Computed values

crystal & space group & system & method & remark & ¹⁷O principal hyperfine coupling constant (smallest in magnitude) [MHz] & intermediate-magnitude principal value of the ¹⁷O hyperfine tensor [MHz] & ¹⁷O A-tensor eigenvalue of largest magnitude [MHz] & core contribution to the ¹⁷O Fermi contact term [MHz] \\
\hline
alpha-quartz SiO$_2$ & P3$_2$21, No. 154 & complex of substitutional As on the Si site and substitutional Ge on the Si site (As$_{Si}$–Ge$_{Si}$), charge 0, spin 1/2, about C1 symmetry, nucleus: O with 1 Si at 1.63 Å and 1 As at 1.73 Å, 1.73 Å from the atom with the most spin & DFT-HSE06 & this charge is never the stable one & -19.4 & -19.8 & -36.4 & 3.42 \\